Calculated properties

elementary step CH₂CHCHC* + * → CHCHCHC* + H* on Ru(0001) by RPBE//rev-vdW-DF2 (remark: not checked against measurements) -> energy change of the surface reaction, each species adsorbed on its own -0.32 eV
hydroxylated monoclinic ZrO2(-111), with 4.5 bridging OH per nm², reaction [C4H10O3P]H* + MoO2Cl2 → [C4H10O3P]MoO2Cl* + HCl at a full inhibitor layer of butylphosphonic acid (bound by BuPO3H2 + OH* → PC4H10O3* + H2O; 4.5 per nm²), 1.33 nm² cell by r²SCAN+rVV10 (remark: not checked against measurements; a chelated product may be lower; the reference layer relaxed to a lower form) -> reaction energy to the adsorbed products, relative to the separated reactants -0.31 eV
bare Mo(110), reaction Mo(MeCp)(CO)2(NO) → Mo(MeCp)(CO)2* + NO* (Mo(MeCp)(CO)2(NO) = dicarbonyl(methylcyclopentadienyl)(nitrosyl)molybdenum), 1.12 nm² cell by optB88-vdW//r²SCAN+rVV10 (remark: not checked against measurements) -> reaction energy with the products still adsorbed and the surface annealed, referenced to the separated reactants -4.68 eV
the reaction CH3CH2OH* + Cl* → CH3CH2O* + HCl* on Rh(111) by r²SCAN+rVV10//rev-vdW-DF2 (remark: not checked against measurements; the slab's lower magnetic state isn't used) -> energy change of the surface reaction, each species adsorbed on its own 1.39 eV
reaction Mo((CH3)3CN)2(N(CH3)2)2(NH)* + H* → Mo((CH3)3CN)2(N(CH3)2)(NH)* + HN(CH3)2* on Mo/N-terminated β-Mo2N(001) by r²SCAN+rVV10//rev-vdW-DF2 (remark: this method puts whole depositions too far uphill; the program warned about an electronic state) -> energy change of the surface reaction, each species adsorbed on its own -1.53 eV
amorphous Al2O3 with 7.2 OH per nm², reaction Mo(CO)6 → Mo(CO)5* + CO at a full inhibitor layer of trichloro(propyl)silane (bound by Si(nPr)Cl3 + H* → SiC3H7Cl2* + HCl; 2.7 per nm²), less one molecule per cell,, 1.11 nm² cell by rev-vdW-DF2//r²SCAN+rVV10 (remark: not checked against measurements; one patch of a glass that a learned potential made; the separated products may be too high; the slab has a lower form) -> energy of the separated products relative to the separated reactants 0.59 eV
conversion of adsorbed NiCl₂ and adsorbed SiH₃ into adsorbed NiCl and adsorbed SiH₃Cl on Ni/Si-terminated NiSi(111) by RPBE//rev-vdW-DF2 (remark: this method puts whole depositions too far uphill) -> energy change of the surface reaction, each species adsorbed on its own 0.40 eV
elementary step SiHCl* → SiH* + Cl* on the Si-terminated (011) surface of MnP-type RhSi (axes b < a < c) by RPBE//rev-vdW-DF2 (remark: not checked against measurements) -> energy change of the surface reaction, each species adsorbed on its own -0.20 eV
dissociation of adsorbed SiF₃ into SiF₂* and F* on Si-terminated Mo₅Si₃(110) by r²SCAN+rVV10//rev-vdW-DF2 (remark: not checked against measurements) -> energy change of the surface reaction, each species adsorbed on its own 0.30 eV
reaction AlH* → Al* + H* on Al-terminated γ-TiAl(110) by r²SCAN+rVV10//rev-vdW-DF2 (remark: this method puts whole depositions too far uphill; the slab's lower magnetic state isn't used) -> energy change of the surface reaction, each species adsorbed on its own 0.21 eV
OH- and NH-terminated β-Si₃N₄(0001) (6.0 OH/nm², 6.0 NH/nm²), reaction O-H* + butanal → O-(butanal·H)*, slab cell with a surface area of 1.50 nm² by optB88-vdW//r²SCAN+rVV10 (remark: not checked against measurements; the slab has a lower form) -> reaction energy to the adsorbed products, relative to the separated reactants -0.87 eV
clean W(110) surface, reaction HfCp(NMe2)3 → C11H22HfN3* + H* (by C-H scission; HfCp(NMe2)3 = (cyclopentadienyl)tris(dimethylamido)hafnium) at a full inhibitor layer of butanoic acid (bound by nPrCOOH → C4H7O* + O* + ½ H2; 4.0 per nm²), slab cell with a surface area of 1.48 nm² by r²SCAN+rVV10 (remark: not checked against measurements; a product has no bond to the surface, and might desorb) -> reaction energy to the adsorbed products, relative to the separated reactants -0.42 eV
the reaction SiH2CH3* → CH3* + SiH2* on Si-terminated IrSi(011) (axes b < a < c) by r²SCAN+rVV10//rev-vdW-DF2 (remark: not checked against measurements) -> energy change of the surface reaction, each species adsorbed on its own -0.32 eV
a-SiO₂ (4.1 OH/nm²), reaction OH* + APTES → C9H22NO3Si* + H2O (APTES = (3-aminopropyl)triethoxysilane), slab cell with a surface area of 1.45 nm² by rev-vdW-DF2//r²SCAN+rVV10 (remark: not checked against measurements; one patch of a glass that a learned potential made; the slab has a lower form) -> reaction energy to the adsorbed products, relative to the separated reactants -1.05 eV, energy of the separated products relative to the separated reactants -0.15 eV, energy required to desorb the gaseous product 0.90 eV
transfer of an hfac ligand from adsorbed AlH(hfac) to the Ir(111) surface to leave adsorbed AlH, hfac: hexafluoroacetylacetonate by r²SCAN+rVV10//rev-vdW-DF2 (remark: this method puts whole depositions too far uphill; a bond is so stretched that an adsorbate may be little more than its pieces) -> energy change of the surface reaction, each species adsorbed on its own 1.46 eV
TiN(100) (clean surface), reaction Mo(NtBu)2(NMe2)2 → Mo(NtBu)2(NMe2)* + NMe2* (Mo(NtBu)2(NMe2)2 = bis(tert-butylimido)bis(dimethylamido)molybdenum) at a full inhibitor layer of acetic acid (bound by AcOH → C2H3O2* + ½ H2; 5.6 per nm²), less one molecule per cell,, slab cell with a surface area of 1.78 nm² by r²SCAN+rVV10 (remark: not checked against measurements) -> reaction energy to the adsorbed products, relative to the separated reactants 0.02 eV
AlH₃Cl* dissociation to AlH₃* + Cl* on the IrAl(110) surface exposing both Al and Ir by r²SCAN+rVV10//rev-vdW-DF2 (remark: this method puts whole depositions too far uphill; a bond is so stretched that an adsorbate may be little more than its pieces) -> energy change of the surface reaction, each species adsorbed on its own 0.38 eV
Si(100)-(2×1), with one H on each dimer atom, reaction [C4H9O3P]H* + Ru(EtCp)2 → [C4H9O3P]Ru(EtCp)* + EtCpH (Ru(EtCp)2 = bis(ethylcyclopentadienyl)ruthenium) at a full inhibitor layer of butylphosphonic acid (bound by BuPO3H2 + H* → PC4H10O3* + H2; 5.1 per nm²), less one molecule per cell,, 1.18 nm² cell by r²SCAN+rVV10 (remark: not checked against measurements) -> reaction energy to the adsorbed products, relative to the separated reactants 1.74 eV, energy of the separated products relative to the separated reactants 2.90 eV
elementary step CH₃C(N)CH₂O* + * → CH₃C(N)CHO* + H* on Cu(111) by r²SCAN+rVV10//rev-vdW-DF2 (remark: not checked against measurements) -> energy change of the surface reaction, each species adsorbed on its own 0.20 eV
formation of cyclo[CCHCHCHCHCH]* and H* from C₆H₆* on the (0001) surface of Co by rev-vdW-DF2 (remark: not checked against measurements) -> energy change of the surface reaction, each species adsorbed on its own 0.58 eV
decomposition of adsorbed MoOCl to adsorbed MoO and adsorbed Cl on the silicon-terminated (10-11) face of hexagonal MoSi₂ by optB88-vdW//rev-vdW-DF2 (remark: this method puts whole depositions too far uphill) -> energy change of the surface reaction, each species adsorbed on its own 0.28 eV
the reaction Co(CH2CHCH2)(CO)3* + H* → Co(CO)3* + CH3CHCH2* on Si-terminated CoSi2(111) by rev-vdW-DF2 (remark: this method puts whole depositions too far uphill; an adsorbed state has a lower form, perhaps behind a barrier) -> energy change of the surface reaction, each species adsorbed on its own -1.55 eV
amorphous Sc2O3, reaction Sc-O + H2O → Sc-OH + H-O of one molecule with one Sc-O bond, at one 2.31 Å bond picked as typical, with the attacked Sc bonded to 7 O, and the leaving O to 4 Sc at angles of 90°, 100° and 132° to the bond by r²SCAN on r²SCAN+rVV10 geometries (remark: the same calculation in r2SCAN+rVV10 missed its lab check on reaction energies; a learned potential made the glass; other bonds change too; the search is unsure in glasses with a metal) -> reaction energy relative to the gas-phase molecule and the pristine glass (negative = exothermic) 1.41 eV
the reaction SiH3Br* → SiH2Br* + H* on Si-terminated NbSi2(10-12) by optB88-vdW//rev-vdW-DF2 (remark: not checked against measurements) -> energy change of the surface reaction, each species adsorbed on its own -0.47 eV
a-Ta₂O₅ (4.7 OH/nm²), reaction [C2H5O]* + Ru(tmm)(CO)3 → [C2H5O]Ru(tmm)(CO)2* + CO (Ru(tmm)(CO)3 = tricarbonyl(trimethylenemethane)ruthenium) at a full inhibitor layer of ethanol (bound by EtOH + OH* → C2H5O* + H2O; 4.7 per nm²), less one molecule per cell,, slab cell with a surface area of 1.27 nm² by ωB97M-V//r²SCAN+rVV10 (remark: not checked against measurements; one patch of a glass that a learned potential made; the slab has a lower form) -> reaction energy to the adsorbed products, relative to the separated reactants 0.60 eV, energy of the separated products relative to the separated reactants 0.76 eV
elementary step CH₂CO* + * → CH₂C* + O* on Ni(111) by rev-vdW-DF2 (remark: not checked against measurements) -> energy change of the surface reaction, each species adsorbed on its own -0.49 eV
surface reaction NH₃(ads) + I(ads) → NH₂(ads) + HI(ads) on Al/Rh-terminated RhAl(110) by RPBE//rev-vdW-DF2 (remark: not checked against measurements) -> energy change of the surface reaction, each species adsorbed on its own 1.79 eV
reaction AlCpI* → AlI* + (Cp)* on Al/Sc-terminated Al3Sc(111) by r²SCAN+rVV10//rev-vdW-DF2 (remark: this method puts whole depositions too far uphill) -> energy change of the surface reaction, each species adsorbed on its own -0.60 eV